crystal; symmetry; theory; result
La6TeSe3S2; C2/m; r2SCAN+rVV10; "plasma frequency 3.76 eV; rms Fermi velocity 5.10 ×10⁵ m/s; resistivity times mean free path 19.3 ×10⁻¹⁶ Ω m²; lowest plasma frequency 3.35 eV; highest plasma frequency 4.04 eV; resistivity times mean free path along best axis 17.5 ×10⁻¹⁶ Ω m²"
Sr2Cu(AsO4)2; No. 12; r2SCAN+U; "field gradient Vzz (Sr) -6.33 ×10²¹ V/m²; field gradient's asymmetry (Sr) 0.27; quadrupole coupling size (Sr) 46.7 MHz; highest NQR line (Sr) 7.74 MHz; field gradient Vzz (Cu) -8.66 ×10²¹ V/m²; field gradient's asymmetry (Cu) 0.18"